[r2SCAN+SOC] PtPdGe (space group P63mc), (10-10)-oriented surface, 3.5 Å thin film: density of states within about 0.2 eV of the Fermi level = 0.367 states/eV per atom
[mBEEF] RuHfSi (space group Pnma), (0 1 0)-oriented surface, 4.0 Å thin film: density of states within about 0.2 eV of the Fermi level = 0.932 states/eV per atom
[GGA-PBEsol] Mo2C (space group R-3m), (11-20)-oriented surface, 7.4 Å thin film: density of states within about 0.2 eV of the Fermi level = 0.824 states/eV per atom
[rVV10] NiPuC2 (space group Amm2), (0 1 0)-oriented surface, 4.5 Å thin film: density of states within about 0.2 eV of the Fermi level = 1.593 states/eV per atom, spin polarisation near the Fermi level = 63.81 %, largest spin moment on one atom = 4.430 μB
[LDA] ZnNiY2 (space group Fm-3m): density of states within about 0.2 eV of the Fermi level = 0.594 states/eV per atom, mean Fermi velocity = 4.038 10⁵ m/s
[r2SCAN+D3(BJ)] TiHfTe4 (space group P2/m): density of states within about 0.2 eV of the Fermi level = 0.323 states/eV per atom
[HISS+SOC] ScNbGe, (001) film, about 7 Å thick (on the ordered crystal's own axes), with Sb for the outermost Sc (remark: doubtful): density of states within about 0.2 eV of the Fermi level = 0.279 states/eV per atom
[GGA-PBEsol] MgSc3Zn, (010) film, about 10 Å thick ({001} on the underlying tetragonal axes), with Lu for the outermost Sc: density of states within about 0.2 eV of the Fermi level = 1.055 states/eV per atom
[mBEEF] W3Ti (space group Fm-3m), (1 1 0)-oriented surface, 4.4 Å thin film: density of states within about 0.2 eV of the Fermi level = 1.095 states/eV per atom
[GGA-PBEsol] Sn6PdPt2 (space group P-3m1), (10-10)-oriented surface, 3.9 Å thin film: density of states within about 0.2 eV of the Fermi level = 0.477 states/eV per atom
[HSE03] CrSc2C2 (space group C2/m): density of states within about 0.2 eV of the Fermi level = 0.515 states/eV per atom
[GGA-PBEsol] Co4IrRu2 (space group R3m), (11-20)-oriented surface, 6.5 Å thin film: density of states within about 0.2 eV of the Fermi level = 1.343 states/eV per atom, spin polarisation near the Fermi level = -21.00 %, largest spin moment on one atom = 1.788 μB
[v2-sregTM] Ga2AsSb (space group P21), (100) surface, 11.4 Å film: density of states within about 0.2 eV of the Fermi level = 0.217 states/eV per atom
[GGA-PBEsol] In3NiPt2La3 (space group P-62m), (10-10)-oriented surface, 19.7 Å thin film: density of states within about 0.2 eV of the Fermi level = 0.820 states/eV per atom
[GGA-PBEsol] YAsO (space group Imm2), (1 0 0)-oriented surface, 9.8 Å thin film (remark: doubtful: the cell's symmetry or starting geometry may have kept it from a lower structure): density of states within about 0.2 eV of the Fermi level = 0.390 states/eV per atom
[r²SCAN] AlGa2Sr (space group Pnma), (0 0 1)-oriented surface, 17.2 Å thin film: density of states within about 0.2 eV of the Fermi level = 0.278 states/eV per atom